Simulation summary

At the PET-OMat-S (machine-learned potential) level, Ir3CuZn4 in I4/mmm, no. 139 shows a Hill shear modulus of 62.54 GPa, an E_VRH of 168.2 GPa, an elastic tensor component C11 of 302.1 GPa, an elastic tensor component C12 of 80.89 GPa, an elastic tensor component C13 of 157.6 GPa and an elastic tensor component C33 of 226.9 GPa.
According to PET-OMat-S (machine-learned potential), SbAs3Ag4Se8 in R-3m, no. 166 has a Hill shear modulus of 19.92 GPa, an E_VRH of 53.88 GPa, an elastic tensor component C11 of 100.5 GPa, an elastic tensor component C12 of 45.05 GPa, an elastic tensor component C13 of 46.65 GPa and an elastic tensor component C33 of 74.35 GPa.
According to SevenNet-l3i5 (machine-learned potential), Rh3Cu5 in Cmmm, no. 65 has a Hill shear modulus of 41.42 GPa, an E_VRH of 114.2 GPa, a largest normal-mode wavenumber at the simulation cell's Brillouin-zone center of 232.5 cm-1, a Hill-averaged Poisson ratio of 0.379, a polycrystalline longitudinal sound velocity of 4.610 km/s and a polycrystalline transverse sound velocity of 2.033 km/s.
At the DFT (r2SCAN) level, Cd3Zn2TeSe4 in Cm, no. 8 shows a Hill shear modulus of 19.12 GPa, an E_VRH of 51.20 GPa, a formation energy referenced to the Cm phases of Cd3Zn2Se5 and Cd3Zn2Te5 of 12.07 meV/atom, a Hill-averaged Poisson ratio of 0.339, a polycrystalline longitudinal sound velocity of 3.762 km/s and a polycrystalline transverse sound velocity of 1.857 km/s.
According to PET-OMAD-S (machine-learned potential), Ca4RhAg3 in R-3m, no. 166 has a Hill shear modulus of 20.98 GPa, an E_VRH of 55.01 GPa, an elastic tensor component C11 of 78.73 GPa, an elastic tensor component C12 of 35.75 GPa, an elastic tensor component C13 of 30.21 GPa and an elastic tensor component C33 of 86.29 GPa.
According to Stillinger-Weber (force field), HgZnSe2 in Cm, no. 8 has a Hill shear modulus of 22.48 GPa, an E_VRH of 59.76 GPa, a Hill-averaged Poisson ratio of 0.329, a polycrystalline longitudinal sound velocity of 3.564 km/s, a polycrystalline transverse sound velocity of 1.798 km/s and a Debye characteristic temperature from elastic data of 204.4 K.
According to rVV10, SnBiSe in P3m1, no. 156 has a Hill shear modulus of 17.80 GPa, an E_VRH of 45.42 GPa, an elastic tensor component C11 of 73.54 GPa, an elastic tensor component C12 of 23.60 GPa, an elastic tensor component C13 of 23.20 GPa and an elastic tensor component C33 of 36.01 GPa.
According to SevenNet-l3i5 (machine-learned potential), YbPdIr in Imma has a Hill shear modulus of 46.24 GPa, an E_VRH of 125.5 GPa, a largest normal-mode wavenumber at the simulation cell's Brillouin-zone center of 262.7 cm-1, a Hill-averaged Poisson ratio of 0.356, a polycrystalline longitudinal sound velocity of 3.806 km/s and a polycrystalline transverse sound velocity of 1.797 km/s.
According to MACE-MPA-0 (machine-learned potential), TiRuIrSn in Imm2, no. 44 has a Hill shear modulus of 95.85 GPa, an E_VRH of 252.6 GPa, an elastic tensor component C11 of 333.4 GPa, an elastic tensor component C12 of 179.3 GPa, an elastic tensor component C13 of 184.8 GPa and an elastic tensor component C33 of 316.1 GPa.
According to PET-MAD-S 1.6+D3(BJ) (machine-learned potential), Hf2Zr3SSe9 in Cm, no. 8 has a Hill shear modulus of 22.46 GPa, an E_VRH of 55.46 GPa, a largest normal-mode wavenumber at the simulation cell's Brillouin-zone center of 296.2 cm-1, a formation energy referenced to the Cm phases of Hf5SSe9 and Zr5SSe9 of -0.121 meV/atom and a Hill-averaged Poisson ratio of 0.235.
At the PET-MAD-S 1.6+D3(BJ) (machine-learned potential) level, Rb2ZrCl4Br2 in I4/m, no. 87 shows a Hill shear modulus of 6.77 GPa, an E_VRH of 17.63 GPa, an elastic tensor component C11 of 26.59 GPa, an elastic tensor component C12 of 6.20 GPa, an elastic tensor component C13 of 11.71 GPa and an elastic tensor component C33 of 20.95 GPa.
At the DFT (LDA) level, chalcopyrite silver indium selenide shows a Hill shear modulus of 13.81 GPa, an E_VRH of 38.64 GPa, an elastic tensor component C11 of 74.59 GPa, an elastic tensor component C12 of 60.03 GPa, an elastic tensor component C13 of 57.75 GPa and an elastic tensor component C33 of 72.99 GPa.
At the DFT (PBEsol) level, Ge3PO4F3 in P1 shows a Hill shear modulus of 7.51 GPa, an E_VRH of 18.07 GPa and a Hill-averaged Poisson ratio of 0.203.
According to EAM (force field), Fe2Pt2Cu5Ni in Pm, no. 6 has a Hill shear modulus of 42.56 GPa, an E_VRH of 116.4 GPa, a largest normal-mode wavenumber at the simulation cell's Brillouin-zone center of 270.6 cm-1, a formation energy referenced to the R3m phases of FePtNi3 and FePtCu3 of 5.921 meV/atom, a Hill-averaged Poisson ratio of 0.368 and a polycrystalline longitudinal sound velocity of 4.115 km/s.
At the MACE-MPA-0 (machine-learned potential) level, MgLaRhSi2 in F222, no. 22 shows a Hill shear modulus of 55.05 GPa, an E_VRH of 140.5 GPa, an elastic tensor component C11 of 149.4 GPa, an elastic tensor component C12 of 72.99 GPa, an elastic tensor component C13 of 81.11 GPa and an elastic tensor component C33 of 179.2 GPa.
At the EAM (force field) level, CoPt3Ni2 in C2/m, no. 12 shows a Hill shear modulus of 58.45 GPa, an E_VRH of 161.0 GPa, a Hill-averaged Poisson ratio of 0.377, a polycrystalline longitudinal sound velocity of 4.233 km/s, a polycrystalline transverse sound velocity of 1.878 km/s and a Debye characteristic temperature from elastic data of 270.3 K.
According to Stillinger-Weber (force field), CdHg3S2TeSe in Amm2, no. 38 has a Hill shear modulus of 21.53 GPa, an E_VRH of 57.14 GPa, a largest normal-mode wavenumber at the simulation cell's Brillouin-zone center of 342.9 cm-1, a formation energy referenced to the Amm2 phases of CdHg3S2Te2 and CdHg3S2Se2 of 17.26 meV/atom, a Hill-averaged Poisson ratio of 0.327 and a polycrystalline longitudinal sound velocity of 3.374 km/s.
According to MACE-MPA-0 (machine-learned potential), V2PdNi in Cmmm, no. 65 has a Hill shear modulus of 86.46 GPa, an E_VRH of 225.1 GPa, an elastic tensor component C11 of 261.4 GPa, an elastic tensor component C12 of 176.1 GPa, an elastic tensor component C13 of 131.8 GPa and an elastic tensor component C33 of 303.3 GPa.
At the DFT (PBEsol) level, Ag2In2Te3Se in C2, no. 5 shows a Hill shear modulus of 14.44 GPa, an E_VRH of 39.25 GPa, a largest normal-mode wavenumber at the simulation cell's Brillouin-zone center of 188.7 cm-1, a formation energy referenced to the I-42d phases of AgInTe2 and AgInSe2 of 5.757 meV/atom, a Hill-averaged Poisson ratio of 0.359 and a polycrystalline longitudinal sound velocity of 3.316 km/s.
At the DFT (PBEsol) level, CrBO4 in I-4 shows a Hill shear modulus of 27.84 GPa, an E_VRH of 63.41 GPa, an elastic tensor component C11 of 71.20 GPa, an elastic tensor component C12 of -20.42 GPa, an elastic tensor component C13 of 21.82 GPa and an elastic tensor component C33 of 110.9 GPa.
According to hybrid DFT (HSE06), Ba2CrNbO6 in Fm-3m, no. 225 (remark: not the ground state) has a Hill shear modulus of 111.3 GPa, an E_VRH of 275.0 GPa, an elastic tensor component C11 of 314.0 GPa, an elastic tensor component C12 of 103.3 GPa, an elastic tensor component C44 of 115.4 GPa and a maximum local spin moment of 2.824 μB.
At the PET-OMAD-S (machine-learned potential) level, Ta5Nb3 in P4/mmm, no. 123 shows a Hill shear modulus of 21.20 GPa, an E_VRH of 60.98 GPa, an elastic tensor component C11 of 192.6 GPa, an elastic tensor component C12 of 148.9 GPa, an elastic tensor component C13 of 149.0 GPa and an elastic tensor component C33 of 194.5 GPa.
According to DFT (PBEsol), RbSn2Cl5 in I4/mcm, no. 140 has a Hill shear modulus of 9.87 GPa, an E_VRH of 24.43 GPa, an elastic tensor component C11 of 34.15 GPa and an elastic tensor component C12 of 14.75 GPa.
According to MACE-MPA-0 (machine-learned potential), PdAu3Sn6 in P21/c has a Hill shear modulus of 13.90 GPa, an E_VRH of 38.58 GPa, a Hill-averaged Poisson ratio of 0.388, a polycrystalline longitudinal sound velocity of 2.776 km/s, a polycrystalline transverse sound velocity of 1.189 km/s and a Debye characteristic temperature from elastic data of 139.1 K.
At the PET-MAD-S 1.6 (machine-learned potential) level, TiSiC2 in Pmc21, no. 26 (remark: doubtful: the cell is unstable against strain in DFT) shows a Hill shear modulus of 79.44 GPa, an E_VRH of 202.2 GPa, a Hill-averaged Poisson ratio of 0.273, a polycrystalline longitudinal sound velocity of 8.307 km/s, a polycrystalline transverse sound velocity of 4.642 km/s and a Debye characteristic temperature from elastic data of 686.5 K.
According to MACE-MPA-0 (machine-learned potential), VMo2CrN4 in P-6m2, no. 187 has a Hill shear modulus of 183.4 GPa, an E_VRH of 474.1 GPa, an elastic tensor component C11 of 623.8 GPa, an elastic tensor component C12 of 270.9 GPa, an elastic tensor component C13 of 229.7 GPa and an elastic tensor component C33 of 728.2 GPa.
According to DFT (PBEsol), In2Al3P3Sb2 in R3m, no. 160 has a Hill shear modulus of 28.42 GPa, an E_VRH of 73.62 GPa, an elastic tensor component C11 of 98.31 GPa, an elastic tensor component C12 of 41.44 GPa, an elastic tensor component C13 of 34.71 GPa and an elastic tensor component C33 of 122.5 GPa.
At the PET-OMat-S (machine-learned potential) level, Cs2RbCr3Se6 in Cm, no. 8 shows a Hill shear modulus of 24.22 GPa, an E_VRH of 60.87 GPa, a largest normal-mode wavenumber at the simulation cell's Brillouin-zone center of 243.2 cm-1, a formation energy referenced to the R3m phases of RbCrSe2 and CsCrSe2 of 2.818 meV/atom, a Hill-averaged Poisson ratio of 0.257 and a polycrystalline longitudinal sound velocity of 3.791 km/s.
According to PET-OMat-S (machine-learned potential), Ni7In3 in C2/m, no. 12 has a Hill shear modulus of 53.42 GPa, an E_VRH of 142.8 GPa, a Hill-averaged Poisson ratio of 0.336, a polycrystalline longitudinal sound velocity of 4.830 km/s, a polycrystalline transverse sound velocity of 2.400 km/s and a Debye characteristic temperature from elastic data of 336.5 K.
At the PET-MAD-S 1.6 (machine-learned potential) level, V3Si2 in P4/mbm shows a Hill shear modulus of 117.6 GPa, an E_VRH of 288.8 GPa, an elastic tensor component C11 of 329.3 GPa, an elastic tensor component C12 of 136.4 GPa, an elastic tensor component C13 of 96.57 GPa and an elastic tensor component C33 of 285.3 GPa.
At the MACE-MPA-0 (machine-learned potential) level, PdPtSi2 in Pmn21, no. 31 shows a Hill shear modulus of 64.80 GPa, an E_VRH of 172.0 GPa, a largest normal-mode wavenumber at the simulation cell's Brillouin-zone center of 349.3 cm-1, a formation energy referenced to the Pnma phases of PtSi and PdSi of -8.791 meV/atom, a Hill-averaged Poisson ratio of 0.327 and a polycrystalline longitudinal sound velocity of 5.036 km/s.
According to PET-OMAD-S (machine-learned potential), ZrBi in P4/nmm, no. 129 has a Hill shear modulus of 38.39 GPa, an E_VRH of 100.3 GPa, an elastic tensor component C11 of 116.0 GPa, an elastic tensor component C12 of 83.22 GPa, an elastic tensor component C13 of 58.05 GPa and an elastic tensor component C33 of 147.6 GPa.